{"formula": "skutterudite-type NiP3", "xc": "r2SCAN meta-GGA", "r2SCAN Fermi-surface spread of the superconducting gap Δk, including any spin-orbit correction [%]": 35, "defect-free London length λL calculated with r2SCAN, including the spin-orbit correction if any [nm]": 91, "superconducting coherence length in the clean limit [nm]": 53, "r2SCAN λ⟨ω²⟩ with spin-orbit correction where applied [meV²]": 883, "Allen-Dynes logarithmic average frequency ωln (r2SCAN, any SOC correction included) [meV]": 34.8}
{"formula": "rhombohedral Mo3S4", "sg": "R-3", "xc": "r2SCAN meta-GGA", "r2SCAN Fermi-surface spread of the superconducting gap Δk, including any spin-orbit correction [%]": 18, "defect-free London length λL calculated with r2SCAN, including the spin-orbit correction if any [nm]": 181, "r2SCAN superconducting coherence length in the clean limit, including any spin-orbit correction [nm]": 6, "r2SCAN λ⟨ω²⟩ with spin-orbit correction where applied [meV²]": 555, "Allen-Dynes logarithmic average frequency ωln (r2SCAN, any SOC correction included) [meV]": 15.3}
{"formula": "orthorhombic Ti2BN", "sg": "Cmcm", "xc": "r2SCAN meta-GGA", "r2SCAN Fermi-surface spread of the superconducting gap Δk, including any spin-orbit correction [%]": 251, "clean-limit London penetration depth [nm]": 61, "r2SCAN superconducting coherence length in the clean limit, including any spin-orbit correction [nm]": 1173, "r2SCAN λ⟨ω²⟩ with spin-orbit correction where applied [meV²]": 760, "Allen-Dynes logarithmic average frequency ωln (r2SCAN, any SOC correction included) [meV]": 34.9}
{"formula": "rhombohedral Mg3B2O2", "sg": "R-3m", "xc": "r2SCAN meta-GGA", "r2SCAN Fermi-surface spread of the superconducting gap Δk, including any spin-orbit correction [%]": 161, "defect-free London length λL calculated with r2SCAN, including the spin-orbit correction if any [nm]": 68, "r2SCAN superconducting coherence length in the clean limit, including any spin-orbit correction [nm]": 47, "r2SCAN λ⟨ω²⟩ with spin-orbit correction where applied [meV²]": 2912, "Allen-Dynes logarithmic average frequency ωln (r2SCAN, any SOC correction included) [meV]": 61.1}
{"formula": "trigonal TiMo2C2", "sg": "P-3m1", "xc": "r2SCAN meta-GGA", "r2SCAN Fermi-surface spread of the superconducting gap Δk, including any spin-orbit correction [%]": 59, "defect-free London length λL calculated with r2SCAN, including the spin-orbit correction if any [nm]": 52, "r2SCAN superconducting coherence length in the clean limit, including any spin-orbit correction [nm]": 488, "r2SCAN λ⟨ω²⟩ with spin-orbit correction where applied [meV²]": 912, "Allen-Dynes logarithmic average frequency ωln (r2SCAN, any SOC correction included) [meV]": 31.6}
{"formula": "hexagonal ZrNb2C3", "sg": "P6_3/mmc", "xc": "r2SCAN meta-GGA", "r2SCAN Fermi-surface spread of the superconducting gap Δk, including any spin-orbit correction [%]": 50, "clean-limit London penetration depth [nm]": 62, "r2SCAN superconducting coherence length in the clean limit, including any spin-orbit correction [nm]": 82, "r2SCAN λ⟨ω²⟩ with spin-orbit correction where applied [meV²]": 1144, "Allen-Dynes logarithmic average frequency ωln (r2SCAN, any SOC correction included) [meV]": 33.1}
{"formula": "monoclinic Ti4NbC3N2", "sg": "C2/m", "xc": "r2SCAN meta-GGA", "r2SCAN Fermi-surface spread of the superconducting gap Δk, including any spin-orbit correction [%]": 52, "defect-free London length λL calculated with r2SCAN, including the spin-orbit correction if any [nm]": 43, "r2SCAN superconducting coherence length in the clean limit, including any spin-orbit correction [nm]": 144, "r2SCAN λ⟨ω²⟩ with spin-orbit correction where applied [meV²]": 1270, "Allen–Dynes logarithmic average frequency [meV]": 39.6}
{"formula": "monoclinic Al2B5", "sg": "C2/m", "xc": "r2SCAN meta-GGA", "r2SCAN Fermi-surface spread of the superconducting gap Δk, including any spin-orbit correction [%]": 61, "defect-free London length λL calculated with r2SCAN, including the spin-orbit correction if any [nm]": 39, "r2SCAN superconducting coherence length in the clean limit, including any spin-orbit correction [nm]": 1080, "r2SCAN λ⟨ω²⟩ with spin-orbit correction where applied [meV²]": 1954, "Allen–Dynes logarithmic average frequency [meV]": 51.3}